compound & space group & case & method & remark & result \\
\hline
Cr1 I6 Li1 Rb2 (10-10) & P-3m1 & 20.5 Å film & r²SCAN+rVV10 & doubtful: it includes the strain energy of another functional's geometry & specific surface energy 0.14 J/m² \\
As1 Mg1 Pt1 & F-43m & neutral Mg antisite on the Pt site, 48-atom cell & r2SCAN & - & density of electronic states g(E) within roughly 0.4 eV on either side of the Fermi level 0.395 states/eV per atom \\
Au1 Cu2 Sn1 & Amm2 & Li-on-Cu substitution (site 2 of 3), 12.5% Li & PBEsol & - & density of electronic states g(E) within roughly 0.4 eV on either side of the Fermi level 0.284 states/eV per atom \\
Al1 N1 Ta1 Ti1 (11-20) & P-6m2 & 6.0 Å film & HSE06 & - & computed E$_g$ 0.00 eV \\
S1 Sc3 Se1 Te1 & C2/c & - & PET-OMAD-S (machine-learned potential) & - & shear modulus (VRH average) 44.67 GPa; Hill-averaged Young's modulus 114.0 GPa; frequency of the highest optical mode at Γ in the computed cell 361.4 cm-1; Sc$_3$SeS$_2$–Sc$_3$SeTe$_2$ mixing energy (Immm endmembers as reference) 23.90 meV per atom; Voigt-Reuss-Hill Poisson ratio ν$_{VRH}$ 0.276; longitudinal sound velocity v$_l$ (polycrystalline) 5.319 km s⁻¹ \\
TlCuZrSe3 & Cmcm & - & r2SCAN & - & volume 24.1 A^3/atom \\
Fe4 Ni5 Pd4 & I4/m & - & r2SCAN & - & net magnetic moment μ 1.34 μB per atom \\
ordered Hg$_{0.5}$Zn$_{0.5}$Se$_{0.25}$Te$_{0.75}$ & Pm & P-on-Se substitution (site 1 of 2), 1 in 4 & PET-MAD-S 1.6+D3(BJ) (machine-learned potential) & - & ΔE$_{sub}$ 1.02 eV \\